First-principles data

Within r2SCAN, La3 Si4 Sn2 [C2/m] is found to have a mean bond length between the Si site and its 3 nearest neighbours of 2.528 angstrom. cadmium mercury sulfide (CdHg$_4$S$_5$) [I$\bar{4}$] was studied in r2SCAN, where its arithmetic mean of the Voigt and Reuss shear moduli equals 15.11 GPa, its modulus of elasticity (Hill average) equals 41.76 GPa, its C$_{11}$ equals 75.02 GPa, its C$_{12}$ equals 48.14 GPa, its C$_{13}$ equals 53.60 GPa and its C$_{33}$ equals 69.49 GPa. Ca2 Ga4 La1 Si4 Y1 [C2/m] (on the lattice of Ca2LaYAl4Si4) was studied in r2SCAN, where its density of electronic states g(E) within roughly 0.4 eV on either side of the Fermi level equals 0.367 states/eV per atom. Al4 Ga1 N1 P4 [Imm2] (+2% uniaxial strain along [001], other dimensions held) was studied in PBEsol+D3(BJ), where its CBM effective mass equals 0.18 m0. sodium gold telluride (NaAuTe$_2$) [C2/m] (-1% biaxial strain in the (001) plane) was studied in r2SCAN, where its density of electronic states g(E) within roughly 0.2 eV on either side of the Fermi level equals 0.161 states/eV per atom, its avg. Fermi velocity v$_F$ equals 8.067 10⁵ m/s, its strain energy equals 1.034 meV atom⁻¹ and its mean in-plane stress (negative in compression) equals -0.481 GPa. C$_{28}$H$_{22}$O$_2$S$_4$ [P2$_1$/c] (at 0.5 GPa) was studied in r²SCAN+D3(BJ), where its lowest optical phonon frequency at Γ (imaginary shown as negative) equals 19.87 1/cm. Bi2Si2O7 [C2/m] (+1% biaxial strain in the (001) plane, other dimensions held) was studied in GW (G₀W₀@HSE06), where its computed direct band gap equals 4.174 eV. Within HSE06, KCN5O2 [Cc] is found to have a crystallographic density D$_x$ of 1.924 g/cm³, an average nearest-neighbor distance of 1.455 angstrom, a lattice parameter a of 11.57 angstrom, a cell parameter along the b axis of 5.211 angstrom, a unit cell dimension c of 8.794 angstrom and a conventional unit cell angle β of 94.86 °. silver gold aluminum oxide (AgAu$_3$Al$_4$O$_8$) [R$\bar{3}$m] was studied in DD-RSH-CAM, where its computed E$_g$ equals 2.36 eV. Within HSE06+D3, Au1 C3 Cl1 F5 N1 [P2$_1$/m] is found to have a volume per atom of 16.7 Å³ per atom. Within PBEsol, Ga2 Hf1 Mg2 Rh2 Zr1 [P$\bar{4}$m2] (P-4m2 order with 67% unlike pairs) is found to have a volume per atom of 16.8 Å³ per atom. Within r2SCAN, the Ti-Pt-Al compound TiPt$_2$Al [Fm$\bar{3}$m] is found to have a density of electronic states g(E) within roughly 0.2 eV on either side of the Fermi level of 0.748 states/eV per atom and an avg. Fermi velocity v$_F$ of 4.291 10⁵ m/s. vanadium palladium silicide (VPd$_5$Si) [P4/mmm] was studied in r2SCAN, where its computed E$_g$ equals 0.00 eV. Within PBEsol, Sr2IrGa2 [C2/m] is found to have a ΔE$_f$ of -0.45 eV/atom. Within HSE06, Li2SnGeTe4 [Cm] (remark: doubtful: it includes the strain energy of another functional's geometry) is found to have a ΔE$_f$ of -0.50 eV/atom. Within r2SCAN, Sn3Ge12Si [R3m] is found to have a ΔE$_f$ of 0.06 eV/atom.